## bare Cu2O(111), ordered monolayer of the thiol C6H5F9S (R-SH → RS* + H*, R = 1H,1H,2H,2H-perfluorohexyl, H* on a surface anion)
rev-vdW-DF2 results
remark: not checked against measurements; a non-stoichiometric surface may be more stable; a small difference, which magnifies errors; at one density or more, includes a rearrangement of the surface
reaction energy per additional molecule as coverage goes from 1.61 to 2.15 nm⁻² (negative if favourable): -2.3 eV
reaction energy per additional molecule as coverage goes from 2.15 to 3.23 nm⁻² (negative if favourable): -1.6 eV

## non-crystalline InGaZnO$_4$ formed by cooling at 270 kelvin per picosecond, Ga atom (bonded to 4 O; to 5 O without the defect; 2.14 Å from the defect) at an O vacancy (charge 0; the missing O was bonded to 1 In and 2 Ga; nearest metals Ga at 1.7 Å, In at 2.0 Å, Ga at 2.1 Å, Ga at 3.0 Å and Zn at 3.3 Å)
r2SCAN meta-GGA results
remark: such values missed their lab check; a learned potential made the glass
⁷¹Ga quadrupolar coupling constant C_Q: 37.0 MHz
EFG asymmetry parameter η: 0.81